DFT results

AlNi3 (space group Pm-3m), L12 structure, in tension along [100], other stresses relaxed | RPBE (remark: not checked against measurements; in PBEsol an instability sets in before the peak) | nominal tensile strain at the stress maximum: 35 %
Pt2Si (space group I4/mmm), in tension along [001], other stresses relaxed | RPBE (remark: not checked against measurements; in r2SCAN an instability sets in before the peak) | nominal tensile strain at the stress maximum: 37.5 %
SiO2 (space group P4_12_12), α-cristobalite structure, in tension along [001], other stresses relaxed | DFT (PBEsol) (remark: not checked against measurements; in r2SCAN an instability sets in before the peak) | nominal tensile strain at the stress maximum: 47.5 %
NbAl3 (space group I4/mmm), D022 structure, in tension along [100], other stresses relaxed | DFT (r2SCAN) (remark: not checked against measurements; in r2SCAN an instability sets in before the peak) | nominal tensile strain at the stress maximum: 15.7 %
HfB2 (space group P6/mmm), AlB2-type structure, in tension along [2-1-10], other stresses relaxed | DFT (PBEsol) (remark: not checked against measurements; in r2SCAN an instability sets in before the peak) | nominal tensile strain at the stress maximum: 27.5 %
SrF2 (space group Fm-3m), fluorite-type structure, in tension along [111], other stresses relaxed | RPBE (remark: not checked against measurements) | nominal tensile strain at the stress maximum: 12.5 %
Al3Ru2 (space group I4/mmm), Os2Al3-type structure, in tension along [110], other stresses relaxed | RPBE (remark: not checked against measurements; in r2SCAN an instability sets in before the peak) | nominal tensile strain at the stress maximum: 25 %
PtSi (space group Pnma), MnP-type structure, axes b < a < c, in tension along [100], other stresses relaxed | DFT (r2SCAN) (remark: not checked against measurements; in r2SCAN the structure is unstable, or nearly so, even before it's strained; earlier instabilities weren't tested) | nominal tensile strain at the stress maximum: 12.5 %
RuSi (space group Pm-3m), in tension along [211], other stresses relaxed | DFT (PBEsol) (remark: not checked against measurements; in r2SCAN an instability sets in before the peak) | nominal tensile strain at the stress maximum: 22.5 %
W5Si3 (space group I4/mcm), W5Si3-type structure, in tension along [001], other stresses relaxed | DFT (r2SCAN) (remark: not checked against measurements; in r2SCAN an instability sets in before the peak) | nominal tensile strain at the stress maximum: 37.5 %
ZnS (space group P6_3mc), wurtzite structure, in tension along [2-1-10], other stresses relaxed | DFT (PBEsol) (remark: not checked against measurements) | nominal tensile strain at the stress maximum: 25 %
P (space group Cmce), black-phosphorus-type structure, axes a < c < b, in tension along [001], other stresses relaxed | optB88-vdW (remark: not checked against measurements) | nominal tensile strain at the stress maximum: 30 %